zinc cobalt fluoride (ZnCoF₅) (P1̄) / HSE06 hybrid DFT / calculated smallest direct gap 3.69 eV
La5IrGa2 (Pbam) / r2SCAN meta-GGA / Drude plasma frequency 1.93 eV / root-mean-square Fermi velocity 2.24 ×10⁵ m/s / ρλ 31.6 ×10⁻¹⁶ Ω m² / smallest principal plasma frequency 1.86 eV / Drude plasma energy (maximum over directions) 1.99 eV / electrical resistivity times electron mean free path (ρ·λ) for transport along the best axis 30.1 ×10⁻¹⁶ Ω m²
thulium ytterbium sulfide (Tm₂YbS₄) (Pnma) / r2SCAN meta-GGA / modulus of rigidity 39.8 GPa / Young's modulus of elasticity 101 GPa / Poisson coefficient 0.27 / density 6.77 g/cm³ / bulk modulus (K) 73.5 GPa / elastic anisotropy index Aᵁ 0.44
Na2Sc2TeS6 (C2/m) / r2SCAN shifted to the HSE06 gap / direct absorption onset at α = 1 μm⁻¹ 2.83 eV / calculated absorption onset relative to the band gap 0.04 eV / direct absorption onset at α = 10 μm⁻¹ 2.91 eV / optical absorption coefficient for vertical transitions at a wavelength of 589 nm 0.00 per μm / ideal solar cell efficiency η (thickness L = 0.5 μm, direct absorption) 6.6 %
Ru-Ir compound Ru₄Ir₅ (I4/mmm) / r2SCAN meta-GGA / Ru 4d partial density of states at the Fermi level per eV per Ru atom 0.91 / Ir 5d partial density of states at the Fermi level per eV per Ir atom 0.75
sodium lanthanum indium iodide (Na₂LaInI₆) (R3) / r2SCAN+rVV10 / dNN(Na–I) 3.15 Å / dNN(La–I) 3.17 Å / dNN(In–I) 3.36 Å
RbCrGeSe3 (P21/m) / r2SCAN+rVV10 / Rb 4p orbital occupancy per atom 6.0 / band center ε_4p − E_VBM of occupied Rb states -11.90 eV / Cr 3d orbital occupancy per atom 4.7 / band center ε_3d − E_VBM of occupied Cr states -2.50 eV / Ge 4s orbital occupancy per atom 1.6 / band center ε_4s − E_VBM of occupied Ge states -7.91 eV
Ba2HgWO6 (C2/m) / r2SCAN meta-GGA / Vzz(Ba) -4.75 ×10²¹ V/m² / EFG asymmetry parameter η at the Ba site 0.79 / magnitude of e²qQ/h at the Ba site 27.1 MHz / highest Ba NQR frequency 14.9 MHz / Vzz(W) 1.24 ×10²¹ V/m² / EFG asymmetry parameter η at the W site 0.81
La2Mg3Ru2 (C2/m) / r2SCAN meta-GGA / imaginary dielectric function ε2 (interband only) at 0.5 eV 60 / imaginary dielectric function ε2 (interband only) at 0.75 eV 52 / imaginary dielectric function ε2 (interband only) at 1 eV 40 / imaginary dielectric function ε2 (interband only) at 1.25 eV 31 / imaginary dielectric function ε2 (interband only) at 1.5 eV 28 / imaginary dielectric function ε2 (interband only) at 2 eV 23
V3Ga (P4/mmm) / r2SCAN meta-GGA / electronic density of states at the Fermi level N(EF) 0.55 per eV per atom
lutetium zirconium oxide (Lu₂ZrO₅) (Cmcm) / HSE06 hybrid DFT / calculated E_gap 5.8 eV
Fe-Co compound FeCo₆ (I4/mmm) / r2SCAN meta-GGA / Fe 3d orbital occupancy per atom 6.7 / normalized first moment of the occupied Fe 3d projected density of states about EF -3.33 eV / Co 3d orbital occupancy per atom 7.7 / normalized first moment of the occupied Co 3d projected density of states about EF -3.21 eV
Y-Mg-Zn compound YMg₂Zn (F4̄3m) / r2SCAN meta-GGA / bulk elastic modulus 52 GPa
CsTlUBr6 (P-31c) / r2SCAN+U / electron DOS mass mde 16 m₀ / effective density of states for electrons at room temperature 1.7e+21 per cm³ / energy separation to the next conduction band of the same spin 0.00 eV / energy distance to the bottom of the conduction band of opposite spin 0.98 eV / effective hole mass 5.9 m₀ / mdh* 3.4 m₀
Sn₄As₃Se (Cmmm) / r2SCAN+rVV10 / DOS at EF with SOC 0.36 per eV per atom
6H-perovskite ZnBa₃Sb₂O₉ / r2SCAN meta-GGA / valence-band hole effective mass within the ab plane 2.0 m₀ / effective hole mass along the crystallographic c axis 3.5 m₀